Computed values

Within GGA-PBEsol, LaCoO3 (space group Imma, #74) is found to have a N(E) within ~0.2 eV of EF of 0.773 states/eV per atom, a spin polarization near the Fermi level of -70.97 % and a maximum site-projected spin moment of 1.207 μ_B.

Within r²SCAN+rVV10, TeSe (space group P3221) (+1.6% biaxial strain in the (0001) plane) is found to have an E_strain of 0.911 meV atom⁻¹ and an avg. in-plane stress (+ = tension) of 0.328 GPa.